VTlOF3 (No. 4) by PBE+U → average volume per atom 16.0 Å^3/atom
CuMgF4 (No. 65) by PBE → average volume per atom 11.6 Å^3/atom
HfSrSe3 (No. 221) by LAK → average volume per atom 28.7 Å^3/atom
HgNa2SiO4 (No. 20) by PBEsol → average volume per atom 14.5 Å^3/atom